First-principles data

[r2SCAN] Tm6ReO12 (space group R-3): electrons per atom (filled shells, Tm 5d) = 1.2, band centre from the valence band top (filled shells, Tm 5d) = -4.20 eV, electrons per atom (filled shells, Re 5d) = 4.0, band centre from the valence band top (filled shells, Re 5d) = -5.97 eV, electrons per atom (filled shells, O 2p) = 4.9, band centre from the valence band top (filled shells, O 2p) = -3.75 eV
[r2SCAN] PdCo7 (space group P-6m2): electrons per atom (filled shells, Co 3d) = 7.7, band centre from the Fermi level (filled shells, Co 3d) = -2.71 eV, electrons per atom (filled shells, Pd 4d) = 9.3, band centre from the Fermi level (filled shells, Pd 4d) = -4.12 eV
[r2SCAN] HgCa2AsP (space group Cmc2_1): electrons per atom (filled shells, Hg 5d) = 9.9, band centre from the valence band top (filled shells, Hg 5d) = -7.50 eV, electrons per atom (filled shells, As 4s) = 1.8, band centre from the valence band top (filled shells, As 4s) = -10.34 eV, electrons per atom (filled shells, As 4p) = 4.7, band centre from the valence band top (filled shells, As 4p) = -1.91 eV
[r2SCAN] Ni3La2 (space group Immm): electrons per atom (filled shells, La 5d) = 2.5, band centre from the Fermi level (filled shells, La 5d) = -2.32 eV, electrons per atom (filled shells, La 4f) = 0.2, band centre from the Fermi level (filled shells, La 4f) = -1.70 eV, electrons per atom (filled shells, Ni 3d) = 8.8, band centre from the Fermi level (filled shells, Ni 3d) = -1.87 eV
[r2SCAN] Zn5Y (space group P6/mmm): electrons per atom (filled shells, Y 4d) = 2.8, band centre from the Fermi level (filled shells, Y 4d) = -1.84 eV, electrons per atom (filled shells, Zn 3d) = 10, band centre from the Fermi level (filled shells, Zn 3d) = -7.58 eV
[r2SCAN] Bi2SF4 (space group P4_2/mnm): electrons per atom (filled shells, F 2p) = 5.6, band centre from the valence band top (filled shells, F 2p) = -3.99 eV
[r2SCAN] Fe4Co8GaGe3 (space group R-3m): electrons per atom (filled shells, Ga 4p) = 2.8, band centre from the Fermi level (filled shells, Ga 4p) = -4.24 eV, electrons per atom (filled shells, Ge 4s) = 1.4, band centre from the Fermi level (filled shells, Ge 4s) = -10.40 eV, electrons per atom (filled shells, Ge 4p) = 3.4, band centre from the Fermi level (filled shells, Ge 4p) = -4.98 eV
[r2SCAN] Mg3Pd4Au (space group Pmmm): electrons per atom (filled shells, Pd 4d) = 9.6, band centre from the Fermi level (filled shells, Pd 4d) = -2.78 eV, electrons per atom (filled shells, Au 5d) = 9.8, band centre from the Fermi level (filled shells, Au 5d) = -4.47 eV
[r2SCAN+rVV10] AlGaMgTe4 (space group I-4): electrons per atom (filled shells, Te 5p) = 4.6, band centre from the valence band top (filled shells, Te 5p) = -1.94 eV
[r2SCAN] Co2ZrB2 (space group I4/mmm): electrons per atom (filled shells, Zr 4d) = 2.9, band centre from the Fermi level (filled shells, Zr 4d) = -3.22 eV, electrons per atom (filled shells, Co 3d) = 7.8, band centre from the Fermi level (filled shells, Co 3d) = -2.27 eV, electrons per atom (filled shells, B 2p) = 2.7, band centre from the Fermi level (filled shells, B 2p) = -3.79 eV
[r2SCAN] In2Sc (space group Cmmm): electrons per atom (filled shells, Sc 3d) = 1.9, band centre from the Fermi level (filled shells, Sc 3d) = -1.50 eV, electrons per atom (filled shells, In 5s) = 1.1, band centre from the Fermi level (filled shells, In 5s) = -5.65 eV, electrons per atom (filled shells, In 5p) = 2.2, band centre from the Fermi level (filled shells, In 5p) = -3.08 eV
[r2SCAN+rVV10] C11H9CdN7O4 (space group P-1): electrons per atom (filled shells, N 2p) = 3.0, band centre from the valence band top (filled shells, N 2p) = -5.13 eV, electrons per atom (filled shells, H 1s) = 0.7, band centre from the valence band top (filled shells, H 1s) = -6.50 eV
[r2SCAN+U] VCuAgO4 (space group Pnma): electrons per atom (filled shells, Ag 4d) = 9.9, band centre from the valence band top (filled shells, Ag 4d) = -1.59 eV, electrons per atom (filled shells, Cu 3d) = 9.2, band centre from the valence band top (filled shells, Cu 3d) = -3.88 eV, electrons per atom (filled shells, V 3d) = 3.0, band centre from the valence band top (filled shells, V 3d) = -3.98 eV
[r2SCAN] Ir3Hf2Mg2 (space group R-3m): electrons per atom (filled shells, Hf 5d) = 3.1, band centre from the Fermi level (filled shells, Hf 5d) = -3.03 eV, electrons per atom (filled shells, Ir 5d) = 8.2, band centre from the Fermi level (filled shells, Ir 5d) = -2.80 eV
[r2SCAN] Sr3AuAl3Ge2 (space group P-62m): electrons per atom (filled shells, Ge 4p) = 3.6, band centre from the Fermi level (filled shells, Ge 4p) = -1.90 eV
[r2SCAN+rVV10] Rb2BaSnSb2 (space group Pmc21): electrons per atom (filled shells, Sn 5p) = 2.7, electrons per atom (filled shells, Sb 5s) = 1.7, band centre from the valence band top (filled shells, Sb 5s) = -8.62 eV, electrons per atom (filled shells, Sb 5p) = 4.3, band centre from the valence band top (filled shells, Sb 5p) = -1.67 eV
[r2SCAN] Mn3Sn (space group Fm-3m): electrons per atom (filled shells, Mn 3d) = 5.7, band centre from the Fermi level (filled shells, Mn 3d) = -3.39 eV, electrons per atom (filled shells, Sn 5s) = 1.5, band centre from the Fermi level (filled shells, Sn 5s) = -8.78 eV, electrons per atom (filled shells, Sn 5p) = 3.6, band centre from the Fermi level (filled shells, Sn 5p) = -3.92 eV
[r2SCAN] Zn6Cu6Y (space group Immm): electrons per atom (filled shells, Y 4d) = 2.7, band centre from the Fermi level (filled shells, Y 4d) = -2.47 eV, electrons per atom (filled shells, Cu 3d) = 9.8, band centre from the Fermi level (filled shells, Cu 3d) = -3.28 eV, electrons per atom (filled shells, Zn 3d) = 10, band centre from the Fermi level (filled shells, Zn 3d) = -7.56 eV
[r2SCAN] Nb4GeC2 (space group Cmcm): electrons per atom (filled shells, Nb 4d) = 4.1, band centre from the Fermi level (filled shells, Nb 4d) = -3.33 eV, electrons per atom (filled shells, Ge 4s) = 1.2, band centre from the Fermi level (filled shells, Ge 4s) = -9.96 eV, electrons per atom (filled shells, Ge 4p) = 2.9, band centre from the Fermi level (filled shells, Ge 4p) = -3.88 eV
[r2SCAN] SnPd2BaS4 (space group I-42m): electrons per atom (filled shells, Sn 5p) = 2.0, electrons per atom (filled shells, S 3p) = 4.7, band centre from the Fermi level (filled shells, S 3p) = -3.98 eV
[r2SCAN] PaRhBa2O6 (space group Fm-3m): electrons per atom (filled shells, Pa 5f) = 1.6, band centre from the valence band top (filled shells, Pa 5f) = -3.14 eV, electrons per atom (filled shells, O 2p) = 4.8, band centre from the valence band top (filled shells, O 2p) = -3.47 eV
[r2SCAN] Nb3Zr (space group Cmcm): electrons per atom (filled shells, Zr 4d) = 3.0, band centre from the Fermi level (filled shells, Zr 4d) = -1.57 eV, electrons per atom (filled shells, Nb 4d) = 4.3, band centre from the Fermi level (filled shells, Nb 4d) = -1.61 eV
[r2SCAN+U] Pu3BaK2O12 (space group P-1): electrons per atom (filled shells, Pu 5f) = 4.8, band centre from the valence band top (filled shells, Pu 5f) = -2.03 eV, electrons per atom (filled shells, O 2p) = 4.5, band centre from the valence band top (filled shells, O 2p) = -2.39 eV
[r2SCAN] AgSc3N (space group P4/mbm): electrons per atom (filled shells, Sc 3d) = 1.7, band centre from the Fermi level (filled shells, Sc 3d) = -1.97 eV, electrons per atom (filled shells, Ag 4d) = 9.7, band centre from the Fermi level (filled shells, Ag 4d) = -5.01 eV, electrons per atom (filled shells, N 2p) = 4.3, band centre from the Fermi level (filled shells, N 2p) = -4.27 eV
[r2SCAN+rVV10] PbK2Br4 (space group Cmmm): electrons per atom (filled shells, K 3p) = 6.0, band centre from the valence band top (filled shells, K 3p) = -12.10 eV, electrons per atom (filled shells, Pb 6s) = 2.0, band centre from the valence band top (filled shells, Pb 6s) = -6.20 eV, electrons per atom (filled shells, Pb 6p) = 1.4, electrons per atom (filled shells, Br 4p) = 5.6
[r2SCAN+rVV10] Cs2CaMgAs2 (space group P-4m2): electrons per atom (filled shells, Cs 5p) = 6.0, band centre from the valence band top (filled shells, Cs 5p) = -9.14 eV, electrons per atom (filled shells, As 4s) = 1.8, band centre from the valence band top (filled shells, As 4s) = -8.83 eV, electrons per atom (filled shells, As 4p) = 4.9, band centre from the valence band top (filled shells, As 4p) = -0.69 eV
[r2SCAN] SnAu6Sb (space group I4/mmm): electrons per atom (filled shells, Sb 5s) = 1.9, band centre from the Fermi level (filled shells, Sb 5s) = -9.43 eV, electrons per atom (filled shells, Sb 5p) = 3.3, band centre from the Fermi level (filled shells, Sb 5p) = -4.36 eV
[r2SCAN] YPtSn (space group P-62m): electrons per atom (filled shells, Sn 5p) = 2.9, band centre from the Fermi level (filled shells, Sn 5p) = -3.27 eV
[r2SCAN+rVV10] Sr2Au3ZnSb4 (space group P-4m2): electrons per atom (filled shells, Au 5d) = 9.7, band centre from the Fermi level (filled shells, Au 5d) = -5.24 eV, electrons per atom (filled shells, Zn 3d) = 10, band centre from the Fermi level (filled shells, Zn 3d) = -7.99 eV, electrons per atom (filled shells, Sb 5s) = 1.8, band centre from the Fermi level (filled shells, Sb 5s) = -9.82 eV
[r2SCAN] Rh4FeMg3 (space group Pmmm): electrons per atom (filled shells, Fe 3d) = 6.4, band centre from the Fermi level (filled shells, Fe 3d) = -3.65 eV, electrons per atom (filled shells, Rh 4d) = 8.7, band centre from the Fermi level (filled shells, Rh 4d) = -2.03 eV
[r2SCAN] TaAmAlO5 (space group C2/c): electrons per atom (filled shells, Ta 5d) = 2.4, band centre from the valence band top (filled shells, Ta 5d) = -7.36 eV, electrons per atom (filled shells, O 2p) = 5.0, band centre from the valence band top (filled shells, O 2p) = -6.11 eV
[r2SCAN] Y6As5Se (space group C2/m): electrons per atom (filled shells, Y 4d) = 1.9, electrons per atom (filled shells, As 4s) = 1.5, band centre from the Fermi level (filled shells, As 4s) = -11.03 eV, electrons per atom (filled shells, As 4p) = 4.0, band centre from the Fermi level (filled shells, As 4p) = -2.94 eV, electrons per atom (filled shells, Se 4p) = 4.7